Simulation summary

Mo(CO)6* → Mo(CO)5* + CO* on Mo(110) precovered with 11.4 H atoms/nm², 1.75 nm² cell by harmonic transition-state theory on rev-vdW-DF2 (remark: this method missed its lab check on clean surfaces' barriers; may be too fast, as any rise to the separated fragments isn't counted) => lg(k$_{fwd}$/s⁻¹) at 200 °C 12.5, lg(k$_{fwd}$/s⁻¹) at 300 °C 12.6, lg(k$_{fwd}$/s⁻¹) at 400 °C 12.7, log10 of the reactive uptake coefficient at 300 °C, excluding site blocking by the layer 0.0
reaction RuO(MeCp)* → RuO* + (MeCp)* on Ru(0001) by harmonic transition-state theory on RPBE//rev-vdW-DF2 (remark: DFT didn't follow the whole path) => lg(k$_{fwd}$/s⁻¹) at 200 °C -7.4, lg(k$_{fwd}$/s⁻¹) at 300 °C -3.9, lg(k$_{fwd}$/s⁻¹) at 400 °C -1.5, log₁₀(k_−1/s⁻¹), reverse step, per site with θ = 1 for each reacting adsorbate, T = 300 °C -2.6